bare (111)-oriented nickel surface, ordered monolayer of the thiol C11H24S (R-SH → RS* + ½ H2, R = undecyl), 4.81 × 10¹⁴ molecules/cm², 1 per cell by r2SCAN+rVV10 on rev-vdW-DF2 geometries (remark: not checked against measurements; uncertain by about 0.2 μB) → change in the ferromagnetic slab's spin magnetic moment on monolayer formation -0.4 μB per molecule